First-principles data

amorphous InGaZnO4, In atom (bonded to 6 O; 3.98 Å from the defect) at an O vacancy (charge 0; the missing O was bonded to 2 In, 1 Ga and 1 Zn; nearest metals In at 2.0 Å, In at 2.1 Å, Ga at 2.4 Å, Zn at 2.4 Å and In at 3.2 Å) by HSE06 on r2SCAN geometries (remark: such values missed their lab check, which had only other elements; a learned potential made the glass) → C_Q(¹¹⁵In) 261 MHz
Al (Fm-3m), Pt on Al's site at the intrinsic stacking fault on (111) by PBEsol on rescaled r2SCAN geometries (VASP) (remark: not checked against measurements) → segregation energy at the site closest to the fault plane (negative = bound) 0.060 eV, E_seg at the most stable site near the fault, negative for binding -0.063 eV
TiAl3 (I4/mmm), Mg solute, rich limits set by the pure elements or spontaneous vacancies, ignoring other compounds by RPBE on r2SCAN geometries (remark: the same calculation in r2SCAN missed its lab check; this route is in doubt) → Q (V_Al mechanism, equilibrium, Ti-rich, from the most stable site) 2.57 eV, equilibrium activation energy Q for diffusion via Al vacancies in the Al-rich limit, measured from its lowest-energy site 3.62 eV
the reaction SiCl2I2* → SiClI2* + Cl* on Si-terminated C54-TiSi2(111) by harmonic transition-state theory on rev-vdW-DF2 (remark: this method missed its lab check on barriers) → 200 °C forward rate constant, log10(k/s⁻¹) 5.0, 300 °C forward rate constant, log10(k/s⁻¹) 6.3, 400 °C forward rate constant, log10(k/s⁻¹) 7.2, log10 kb (s⁻¹ per site, unit coverages) at 300 °C -2.1, log10 of the probability of reaction per surface impingement from the gas at 300 °C -5.9
the gas-phase dissociation POCl2⁻ → POCl⁻ + Cl by ωB97M-V//ωB97X-D3(BJ) (remark: not checked against measurements) → 0 K dissociation energy 4.00 eV
SnOCl2 → SnCl2 + O (gas phase) by B2GP-PLYP-D3(BJ)//ωB97X-D3(BJ) (remark: not checked against measurements) → bond cleavage energy at 0 K 2.26 eV
Mo_6/Si(100)-p(2×2), clean, asymmetric dimers, lowest flat-lying form by r2SCAN+rVV10 (remark: an atom lies within the surface; the flat form isn't level) → shortest Mo-Mo bond length in the cluster 2.25 Å, shortest bond length to surface Si 2.44 Å, net Bader charge of the cluster 1.71 e, sum of the Hirshfeld spin moments of the cluster atoms 2.6 μ_B, energy to detach the cluster from the support with its shape held frozen (positive if bound) 17.30 eV
antipolar orthorhombic (Pbca) ZrO2 with Si on 6.25% of the cation sites, clamped to the polar phase's (001) plane at -3% biaxial strain, in its own lowest orientation, one quasi-random Zr30Si2O64 cell by LDA (remark: not checked against measurements) → calculated energy gap (counting any defect levels) 3.46 eV
bare NiAl(110), S atom (bonded to 2 O, and to Ni of the surface) of intact adsorbed SO2, coverage 1.08 per nm² by r2SCAN ΔSCF on r2SCAN+rVV10 geometries (remark: not checked against measurements) → ΔEB(S 2p3/2) relative to S bound to 2 O in SO2(g), with the adsorbate-free work function φ added to the Fermi-referenced EB -5.40 eV, initial-state (IS) shift of the S 2p3/2 core-electron binding energy from that of S attached to 2 O in gaseous SO2, corrected by adding the adsorbate-free surface's work function -1.10 eV, S 2p3/2 binding-energy shift due to final-state effects, relative to sulfur bonded to 2 oxygen atoms in gaseous SO2, after adding the work function of the surface without adsorbates -4.30 eV
Mo(HCl)NCl2 bound to the (001) face of β-Mo2N terminated by both molybdenum and nitrogen by r2SCAN+rVV10//rev-vdW-DF2 (remark: the same calculation in rev-vdW-DF2 missed its lab check; a bond is so stretched that an adsorbate may be little more than its pieces) → formation energy ΔEf with respect to solid molybdenum and gaseous HCl, NH3 and H2 -3.74 eV
hexagonal GaN, boron-hydrogen pair (B_Ga–H_i), charge +1, Cs symmetry, local vibrational mode: the 2nd highest of 13 by r2SCAN → harmonic vibrational frequency 938 cm⁻¹, ω_harm (defect H → D) 929 cm⁻¹, harmonic wavenumber ν̃ after ¹¹B → ¹⁰B isotope substitution of the defect boron atom 967 cm⁻¹
lanthanum-doped wurtzite GaN (16.7% of cation sites), (0001) film at +1% biaxial strain, one quasi-random Ga40La8N48 cell by LDA (remark: not checked against measurements) → unit-cell dimension a 3.318 Å, c-axis lattice parameter 5.243 Å
CCC_ads on iridium (111) by optB88-vdW//rev-vdW-DF2 (remark: the same calculation in rev-vdW-DF2 missed its lab check) → formation energy relative to CH4(g) and H2(g) 5.68 eV
all-amorphous Al2O3-on-InGaZnO4 stack, interstitial H (charge +1; 2.2 Å into the amorphous InGaZnO4 from the interface; nearest its centre are H at 0.0 Å, O at 1.0 Å and O at 1.8 Å) in a stack by PBEsol on HSE06 geometries (remark: atoms' shifts narrowly missed their lab check; one small model of the interface; includes a wider rearrangement of the stack) → initial-state Ga 2p XPS shift produced by the defect at a single atomic site 2.8 Å from its center 0.34 eV, initial-state O 1s XPS shift produced by the defect at a single atomic site 2.9 Å from its center 0.32 eV, initial-state In 3d XPS shift produced by the defect at a single atomic site 3.0 Å from its center 0.20 eV, initial-state O 1s XPS shift produced by the defect at a single atomic site 3.2 Å from its center 0.13 eV, initial-state Al 2p XPS shift produced by the defect at a single atomic site 3.2 Å from its center 0.51 eV, initial-state O 1s XPS shift produced by the defect at a single atomic site 3.3 Å from its center 0.29 eV
EtSH adsorbed on hydroxylated β-Ga2O3(010), with 5.8 terminal OH and 5.8 bridging OH per nm², coverage 0.73 per nm², intact by r2SCAN+rVV10 → adsorbate net charge from Bader analysis 0.10 e, VL shift upon adsorption -0.32 eV
layered hexagonal GaN doped with 41.7 cat% In, held flat, stress-free, one quasi-random Ga28In20N48 cell by PBEsol (remark: not checked against measurements) → energy above the wurtzite phase 386.3 meV per formula unit
gas-phase dissociative ionization e⁻ + MoMeCl3 → MoCl3⁺ + CH3 + 2 e⁻ by PBE0-D3(BJ)//ωB97X-D3(BJ) (remark: not checked against measurements) → thermodynamic threshold energy at 0 K 11.24 eV
β-ZrF4(100), reaction Zr(HCOO)3* + F* + HCOOH(g) → Zr(HCOO)4* + HF(g) at a top Zr atom (originally bonded to 6 F), 1.54 nm² cell by ωB97M-V//r2SCAN+rVV10 (remark: not checked against measurements; a state may be metastable) → reaction energy of the ligand's uptake 0.59 eV
gaseous WO2S, name: dioxosulfidotungsten by ωB97X-D3(BJ) → W–O interatomic distance (central atom to ligand) 1.704 Å, W-S internuclear distance 2.140 Å, O–W–O angle 109 deg, O–W–S angle 110 deg
gas-phase dissociative ionization e⁻ + Mo(PhEt) → Mo + PhEt⁺ + 2 e⁻, PhEt: ethylbenzene by PBE0-D3(BJ)//ωB97X-D3(BJ) (remark: not checked against measurements) → thermodynamic threshold energy at 0 K 9.50 eV
NH2/NH-terminated β-Si3N4(0001) with 6.0 NH2 nm⁻² and 6.0 NH nm⁻², surface N atom (bonded to 2 Si, and to Al of the adsorbate; 1.4 Å below the adsorbate-free surface's top heavy atom) beside the adsorbed product of the step N-H* + AlMe3 → N-AlMe2* + CH4, coverage 0.67 per nm² by r2SCAN ΔSCF on r2SCAN+rVV10 geometries (remark: its lab check passed, but had no case like this; the product may have lower forms) → N 1s binding energy (referenced to the vacuum level of the adsorbate-free surface, calibrated to one measured line) 399.84 eV, N 1s binding energy shift relative to the substrate peak -0.58 eV, N 1s initial-state shift vs. the substrate line -0.61 eV, core-hole screening contribution to the N 1s BE shift relative to the substrate signal 0.03 eV
amorphous SiO2 on rutile SnO2(101), O atom (bonded to 3 Sn at 2.06 to 2.07 Å; 5.8 Å into the rutile SnO2 from the interface) in a stack by HSE06 ΔSCF (remark: atoms' shifts narrowly missed their lab check; one small model of the interface) → core-level O 1s binding-energy shift (relative to the mean line inside the rutile SnO2) 0.03 eV
Al3Nb (I4/mmm), vacancy on the aluminum sublattice (V_Al), the 4d Al site, D022 structure by RPBE + defect scattering theory (remark: not checked against measurements; only the initial slope, as a whole at.% may add far less; may not be converged with the cell's size) → Tr(Δρ0)/(3c) (c → 0) 108 μΩ cm per at.%
transition state of the gas-phase reaction HfCpCl3 + Si(OCH3)(OSiH3)3 → Hf(CH3O)CpCl2 + SiCl(OSiH3)3, singlet path; second reactant: a molecular model of a methoxy group; surface modeled: silica by ωB97X-D3(BJ) (remark: another of the model's groups binds in the highest saddle, which may lie too low) → bond-breaking Hf···Cl distance 2.71 Å, MBO(Hf–Cl) for the breaking bond 0.46, bond-breaking Si···O distance 1.74 Å, MBO(Si–O) for the breaking bond 0.83, forming Hf–O bond length 2.21 Å, Hf–O Mayer bond order (forming bond) 0.44